First-principles data

At the transition-state theory on HSE06-D3(BJ)//r2SCAN+rVV10 level, the reaction O-H* + Hf(NMe2)4 → O-Hf(NMe2)3* + HNMe2 (Hf(NMe2)4 = tetrakis(dimethylamido)hafnium) at a full inhibitor layer of 1,2-ethanedithiol (bound by ethanedithiol + OH* → C2H5S2* + H2O; 3.3 per nm²), less one molecule per cell, on amorphous HfO2 surface bearing 6.7 OH groups per nm² (1.19 nm² supercell, gas pressure 10 Pa) (remark: not checked against measurements; from a constrained structure, not a true saddle; one patch of a glass that a learned potential made; with estimated vibrations) shows a lg(r_net / s⁻¹) per site, competing pathways excluded, T = 150 °C of 4.1, a lg(r_net / s⁻¹) per site, competing pathways excluded, T = 250 °C of 4.1 and a lg(r_net / s⁻¹) per site, competing pathways excluded, T = 350 °C of 3.8.